## cubic CoSi (P213), free-standing (100) nanofilm (thickness 1.75 nm), 32 atomic layers, both surfaces ending in Co/Si, truncated 0.87 Å above the next Co/Si layer, ordered top-side N adsorbate layer, 5.2 × 10¹⁴ atoms/cm²
PBEsol on rescaled r2SCAN geometries results
remark: functionals differ widely on its moments
largest atomic magnetic moment: 0.26 μB
lowest atomic magnetic moment (negative if opposed to the largest): -0.04 μB
net sum of the atomic magnetic moments (per 33-atom cell): 0.26 μB

## cubic Ag (Fm-3m), free-standing (111) nanofilm (thickness 1.19 nm), 5 atomic planes, ordered array of 6.9 O adatoms per nm² on the upper surface
PBEsol on rescaled r2SCAN geometries results
largest atomic magnetic moment: 0.30 μB
lowest atomic magnetic moment (negative if opposed to the largest): 0.00 μB
net sum of the atomic magnetic moments (per 11-atom cell): 0.42 μB

## tetragonal TiAl (P4/mmm), unsupported nanowire of diameter 1.28 nm with its axis along [100], made, indices of the four-atom cell, 32 atoms per repeat, Al16Ti16
PBEsol on rescaled r2SCAN geometries results
largest atomic magnetic moment: 0.98 μB
lowest atomic magnetic moment (negative if opposed to the largest): -0.75 μB
net sum of the atomic magnetic moments (per 32-atom cell): 0.24 μB

## ScAl (Pm-3m), free-standing 0.49 nm thick (111) film, 5 atomic layers, both faces Al-terminated
DFT-r2SCAN results
remark: partly reconstructed from the ideal cut; magnetic here, unlike the bulk, perhaps spuriously; functionals differ widely on its moments
largest atomic magnetic moment: 0.16 μB
lowest atomic magnetic moment (negative if opposed to the largest): -0.01 μB
net sum of the atomic magnetic moments (per 5-atom cell): 0.37 μB

## tetragonal NbAs (I41md), free-standing (001) nanofilm (thickness 4.12 nm), thickness: 28 atomic layers, surfaces: nonequivalent, top termination: Nb
DFT-r2SCAN results
remark: magnetic here, unlike the bulk, perhaps spuriously
largest atomic magnetic moment: 1.22 μB
lowest atomic magnetic moment (negative if opposed to the largest): -0.05 μB
net sum of the atomic magnetic moments (per 28-atom cell): 1.23 μB

## cubic Ni (Fm-3m), free-standing (100) nanofilm (thickness 0.52 nm), thickness of 3 atomic planes
RPBE on rescaled PBEsol geometries results
largest atomic magnetic moment: 0.74 μB
lowest atomic magnetic moment (negative if opposed to the largest): 0.66 μB
net sum of the atomic magnetic moments (per 3-atom cell): 2.14 μB

## cubic TaN (Fm-3m), free-standing (110) nanofilm (thickness 1.87 nm), thickness of 12 atomic planes
PBEsol on rescaled r2SCAN geometries results
largest atomic magnetic moment: 0.21 μB
lowest atomic magnetic moment (negative if opposed to the largest): 0.00 μB
net sum of the atomic magnetic moments (per 24-atom cell): 0.45 μB